YIn2Ga9N12 [P1] by PBE → density 5.957 g/cm³, mean distance to the nearest neighbour 1.986 Å, lattice constant a 6.323 Å, lattice constant b 6.677 Å, lattice constant c 8.539 Å, mean distance from In to its 4 nearest neighbours 2.145 Å
Ca6SnGeO2 [P4/mmm] by PBEsol → density 3.657 g/cm³, mean distance to the nearest neighbour 2.554 Å, lattice constant a 6.682 Å, lattice constant c 4.717 Å, mean distance from Ca to its 2 nearest neighbours 2.361 Å
HfZr3Si4Se2S2 [I4mm] by PBEsol → density 6.314 g/cm³, mean distance to the nearest neighbour 2.620 Å, lattice constant a 4.998 Å, lattice constant c 16.56 Å, mean distance from Zr to its 9 nearest neighbours 2.760 Å, mean distance from Hf to its 9 nearest neighbours 2.776 Å
SnGeSi2O8 [P1] by PBEsol → density 3.057 g/cm³, mean distance to the nearest neighbour 1.691 Å, lattice constant a 5.168 Å, lattice constant b 5.199 Å, lattice constant c 8.701 Å, mean distance from Ge to its 4 nearest neighbours 1.752 Å